According to r2SCAN+rVV10 with HSE06 band edges, Ca vacancy in SrCa2Se3 (space group P-3m1) has a transition level ε(-/2-) measured from the VBM of 0.87 eV and a transition level ε(-/2-) measured down from the CBM of 2.10 eV.
According to r2SCAN+rVV10 with HSE06 band edges, an interstitial H atom (H(i)) in PtTeSe4 (space group C2/m, No. 12) (remark: further charges may be stable) has a transition level ε(+/-) measured from the VBM of 0.03 eV and a transition level ε(+/-) measured down from the CBM of 0.39 eV.
According to PBE0, the F-C pair (F(O)–C(Al)) in alpha-alumina (remark: C_Al–F_O(-3) has rearranged away from the named sites; C_Al–F_O(-4) can rearrange into a lower defect; C_Al–F_O(-4) has rearranged away from the named sites; C_Al–F_O(-4) may not be converged; C_Al–F_O can rearrange into a lower defect) has a transition level ε(3-/4-) measured from the VBM of 6.96 eV.
At the r2SCAN with HSE06 band edges level, interstitial Mg in Bi2MgO4 (space group C2/m) (remark: further charges may be stable) shows a transition level ε(2+/+) measured from the VBM of 2.70 eV, a transition level ε(2+/+) measured down from the CBM of 0.53 eV, a transition level ε(+/0) measured from the VBM of 3.09 eV and a transition level ε(+/0) measured down from the CBM of 0.14 eV.